Simulation summary

Task: estimate the r2SCAN+rVV10 result for one Ar atom in amorphous GeSe (at one cell's lowest site, centred 3.36 Å from the nearest atom of the undisturbed glass, closest contact Ar to Se 3.46 Å, at rest) (remark: a learned potential made the glass).
Answer: highest harmonic vibrational wavenumber of the guest in the rigid glass 90 cm^-1, guest harm. vib. freq. (2nd highest, glass fixed) 70 cm^-1 and harmonic wavenumber ν̃ of the 3rd highest guest mode in a rigid glass matrix 30 cm^-1

Task: estimate the LC-ωPBE-D3(BJ)/SMD//B3LYP-D4 result for the aqueous-phase oxidation of InCl$_{2}$(H$_{2}$O)-PH$_{2}$ (a model cluster for InP) with Br$_{2}$ at the In-P bond (multistep oxidation in 1 M etchant with 3 extra explicit solvent waters) (remark: this method missed its lab check; includes the metal's uptake of water; the metal may hold too few waters).
Answer: ΔG(separated reactants → reactant complex) at 25 °C 10.0 kJ/mol

Task: estimate the r2SCAN+rVV10 result for zinc blende Al0.75Sc0.25N with Si on 4.17% of the cation sites and C on 4.17% of the anion sites (stress-free, one quasi-random Al34Sc12Si2C2N46 cell).
Answer: V per cation 22.62 Å3

Q: What does PBEsol (partly with r2SCAN force constants) + T-matrix and Boltzmann transport give for a Si-for-Zn substitution in zinc monoselenide (charge +2, defect conc. 1E20 cm-3, w/o free-carrier scattering) (remark: the same calculation in r2SCAN missed its lab check on dopants that give free carriers; the defect's scattering is probably a little low)?
A: The κ$_{lat}$ at 300 K with the defect modeled as a pure force-constant perturbation is 14.6 W m⁻¹ K⁻¹.

Task: estimate the LAK on r2SCAN geometries result for a Ga atom (neighbours O at 1.86, 1.86 and 1.87 Å; H at 1.56 Å; nearest metal Ga at 2.96 Å; 1.56 Å from the defect) at an O vacancy holding one H (charge +1; as H on metal; the missing O was bonded to 3 Ga; nearest metals Ga at 1.9 Å, Ga at 2.2 Å, Ga at 2.2 Å, Ga at 3.2 Å and Ga at 3.4 Å) in amorphous Ga2O3 (remark: such values missed their lab check; a learned potential made the glass).
Answer: ⁷¹Ga quadrupolar coupling constant C_Q 32.9 MHz and quadrupole asymmetry parameter η 0.55

Task: estimate the LAK on r2SCAN geometries result for a Ga atom (bonded to 4 O; 2.90 Å from the defect) at interstitial H (charge -1; as H on metal; nearest metals Ga at 1.6 Å, Ga at 2.9 Å, In at 3.4 Å, In at 3.4 Å and Ga at 3.5 Å) in amorphous indium gallium oxide with an atomic In:Ga ratio of 1:5 (remark: such values missed their lab check; a learned potential made the glass; usually not the lowest form at this charge).
Answer: ⁷¹Ga quadrupolar coupling constant C_Q -16.9 MHz

Q: What does r2SCAN on r2SCAN+rVV10 geometries give for an O atom (bonded to C, and to Zn of the surface; accepting an H bond from O) of intact adsorbed HCOOH on hydroxylated wurtzite ZnO(0001) (5.6 bridging OH/nm²) (surface coverage 0.92 nm⁻²) (remark: the slab has an unscreened polarization field; at best metastable, as a reacted form is lower; a bond of the surface opens)?
A: The ground-state q$_{Bader}$(O) is -1.29 e, the QTAIM charge of O in the presence of the core hole, including the hole's charge is -0.73 e and the adsorbate's uptake of Bader electrons in response to core ionisation (overstates the charge transfer) is 0.32.

Q: What does DFT-r2SCAN give for V_Ga near the Al$_{2}$SiO$_{5}$/GaN(0001) interface (d = 6.1 Å from interface 1 into GaN, (0001) Ga-face of GaN abutting Al$_{2}$SiO$_{5}$, NN: 4 N) (remark: one site in one model; a metastable level in HSE06; the defect moves or rebonds away from this site; not converged with the cell's size; the same calculation in HSE06 missed its lab check)?
A: The thermodynamic charge transition level ε(+3/+2) referenced to the GaN valence band maximum is 0.46 eV.